Computed values

Compound & System & Functional & Remark & Result \\
\hline
hydroxylated monoclinic HfO₂(-111) surface bearing 2.3 terminal OH and 2.3 bridging OH per nm² & reaction O-TiCl3* + H2O → O-TiCl2(OH)* + HCl (co-reactant's ligand exchange; following O-H* + TiCl4 → O-TiCl3* + HCl; the grafted Ti is bonded to two O of the surface), 1.31 nm² supercell & r2SCAN+rVV10 & - & zero-point vibrational energy (ZPVE) correction to the adsorption energy prior to reaction 0.11 eV; zero-point energy correction to the reaction energy (separated reactants to separated products) -0.08 eV \\
fluorinated α-phase Al₂O₃(0001) with 10.2 F per square nanometre & ligand transfer F* + BCl3 → Cl* + BFCl2, which hands Cl to a top Al atom (originally bonded to 2 O and 2 F; already with 2 Cl in place of as many F), 1.37 nm² surface cell & r2SCAN+rVV10 & the starting surface has a lower form & zero-point energy contribution to the adsorption energy prior to reaction 0.02 eV \\
bare 4H-SiC(11-20) & etch step CH2F2(g) → CH2 (on 1 Si) + 2 F (each on 1 Si) (CH2F2 breaking its C-F bond), 1.07 nm² cell & r2SCAN+rVV10 & - & zero-point energy contribution to the adsorption energy prior to reaction 0.02 eV \\
α-quartz SiO2(10-10) with 7.6 vicinal silanols per nm² & etch step (*O)SiF3 + HF(g) → *OH + SiF4(g) (HF breaking the last Si-O back bond, with a neighbouring group of the surface as the proton's relay; once the site has reacted with 2 HF), 1.31 nm² cell & r2SCAN+rVV10 & - & zero-point contribution to the adsorption energy of the reactant 0.08 eV \\
Si(111), with one H on each top Si atom & etch step (*Si)3SiI + I(g) → (*Si)2SiI2 + *Si• (I• breaking the Si-Si back bond), 1.15 nm² cell & r2SCAN+rVV10 & without the halogen atom's spin-orbit coupling & zero-point energy contribution to the adsorption energy prior to reaction 0 eV \\